DFT results

Within BEEF-vdW, Hf₃ZrTa₄N₄ (#107) is found to have a density of electronic states g(E) within roughly 0.4 eV on either side of the Fermi level of 0.480 states/eV per atom and an E_mix (ref. ZrTaN and HfTaN, both P4/nmm) of 1.274 meV atom⁻¹.
Within HSE, V₃Se₂ (#139) is found to have a density of electronic states g(E) within roughly 0.4 eV on either side of the Fermi level of 0.572 states/eV per atom.